Q: What does GGA-PBE give for Zr4C3S in P6_3/mmc, No. 194?
A: The bulk modulus K is 187 GPa.

Q: What does GGA-PBE give for Y2AuIn in Fm-3m?
A: The bulk modulus K is 71 GPa.

Q: What does r²SCAN give for Ca3AsCl3 in Pm-3m, No. 221?
A: The bulk modulus K is 41 GPa.

Q: What does r²SCAN give for niobium molybdenum nitride (Nb3Mo4N5) in P-6m2, No. 187?
A: The bulk modulus K is 325 GPa.